DFT results

formula, space group, method, bandgap pressure coefficient αP [meV/GPa], calculated hydrostatic deformation potential of the gap (dE_g/dlnV) [eV], calculated slope of the minimum direct gap vs. ln(V/V0) [eV], inverse volume compressibility [GPa]
YCu2ScTe4, P2/m, r2SCAN+rVV10, -67.5, 3.36, 1.71, 49.7